Crystal & Space group & System & Theory & Result \\
\hline
Cr1 Te2 & - & free-standing 2D crystal, uniaxial strain of +1.6% parallel to the shortest primitive vector & GGA-PBEsol & average nearest-neighbour interatomic distance 2.654 angstrom; distance between the outermost atomic planes 3.279 angstrom; minimum distance from Te to its nearest neighbors 2.654 angstrom; maximum first-shell bond length around tellurium 2.665 angstrom; in-plane lateral strain -0.571 % \\
Cd2 Hg2 Se1 Te3 & R3m & (0001) plane strained biaxially by +1.5%, remaining dimensions unchanged & r²SCAN & average nearest-neighbour interatomic distance 2.798 angstrom; minimum distance from Te to its nearest neighbors 2.851 angstrom; maximum first-shell bond length around tellurium 2.864 angstrom \\